DFT results

| Formula | Case | Method | Remark | Result |
|---|---|---|---|---|
| hydrogen-passivated Ge(100)-2×1 surface with one hydrogen atom on each dimer atom | etch step (*Ge)2(*GeH)Ge(OH) + H2O(g) + NH3(g) → (*Ge)2Ge(OH)2 + *GeH2 + NH3(g) (H2O breaking the Ge-Ge dimer bond, with NH3 as the proton's relay), 1.28 nm² cell | rev-vdW-DF2//r²SCAN+rVV10 | not checked against measurements | total binding energy of the two coadsorbed reactants relative to the free molecules and surface (negative if bound) -0.96 eV |
| siloxane-terminated α-quartz SiO2(0001), bare | etch step (*O)2SiF2 + HF(g) + HF(g) → (*O)SiF3 + *OH + HF(g) (HF breaking the Si-O back bond, with a second HF as the proton's relay; once the site has reacted with 2 HF), 1.44 nm² cell | rev-vdW-DF2//r²SCAN+rVV10 | not checked against measurements | total binding energy of the two coadsorbed reactants relative to the free molecules and surface (negative if bound) -0.73 eV; reaction energy ΔE_r (free reactants → free products) -0.32 eV; energy of the separated products relative to the separated reactants for the best site found -0.55 eV; final-state energy relative to the separated reactants (products still adsorbed) -0.64 eV |
| β-Si3N4(0001) terminated with 6.0 NH2/nm² and 6.0 NH/nm² | etch step (*N)2(*NH)SiF + HF(g) + H2O(g) → (*N)2SiF2···*NH2 + H2O(g) (HF adding across the Si-N back bond (to *NH), with H2O as the proton's relay), 1.50 nm² cell | ωB97M-V//r²SCAN+rVV10 | not checked against measurements | total binding energy of the two co-adsorbed molecules before reaction (negative if bound) -1.23 eV; reaction energy ΔE = E(separated products) − E(separated reactants) 0.22 eV; E(adsorbed products) − E(separated reactants) -0.35 eV; reaction energy of the product desorption step 0.57 eV |